Computed values

Q: What does PBEsol give for lead replacing niobium in BaNb₂O₆ (barium metaniobate) (#55) (1-in-8 replacement)?
A: The energy of substitution is 8.8 eV.

Q: What does r2SCAN+D3(BJ) give for arsenic replacing selenium in ordered ZnSe₀.₂₅Te₀.₇₅ (#215) (1-in-4 replacement) (remark: doubtful)?
A: The energy of substitution is 1.7 eV.

Q: What does BEEF-vdW give for Se substituting for As in In2GaP2As (P-3m1) (1 in 4)?
A: The energy of substitution is -1.1 eV.

Task: estimate the HSE06 result for aluminum replacing zinc in Mo₃Zn (#223) (1-in-8 replacement).
Answer: energy of substitution -1.5 eV

Q: What does r2SCAN give for lithium replacing copper (site 1 of 3) in Pt₃Cu₅ (#65) (1-in-20 replacement)?
A: The energy of substitution is -0.5 eV.

Q: What does HSE06 give for hafnium replacing titanium in TiVRu (#107) (1-in-9 replacement)?
A: The energy of substitution is 0.6 eV.

Task: estimate the SOGGA result for Mg substituting for W in WP2 (Cmc21) (1 in 12) (remark: doubtful: it includes the strain energy of another functional's geometry).
Answer: energy of substitution 2.0 eV

Task: estimate the PET-OMat-S (machine-learned potential) result for tungsten replacing hafnium in Hf₆Zr₂N (#225) (1-in-24 replacement).
Answer: energy of substitution 1.1 eV